| crystal | system | theory | remark | reduction of the lattice thermal conductivity at 300 K [%] | added thermal resistivity at 300 K [m K/kW] |
|---|---|---|---|---|---|
| β-silicon carbide | Pb_Si, neutral, 1e20 defects/cm³ | HSE06 (partly with r²SCAN force constants) + T-matrix and Boltzmann transport | the same calculation in r2SCAN missed its lab check; from a small supercell, whose images affect the defect strongly | 67 | 3.8 |